Calculated properties

Crystal	Case	Functional	Remark	IR band intensity per simulation cell (sum over both field directions parallel to the surface) [km/mol]
amorphous SiO2 slab bearing 4.1 OH per square nanometer of surface	band of the antisymmetric C-H stretch of CH2 bonded to C and N (the lower in wavenumber of 2 such; one mode per cell) at the reacting site before the step O-H* + (O)2Hf(NEtMe)2* → (O)3Hf(NEtMe)* + HNEtMe (earlier: Hf(NEtMe)4 binds at O-H and loses NEtMe as HNEtMe, then the grafted group loses NEtMe as HNEtMe to another O-H), cell area 1.5 nm²	DFT (PBEsol)	not checked against measurements; one small patch, and a learned potential made the glass; rough, from few k-points	50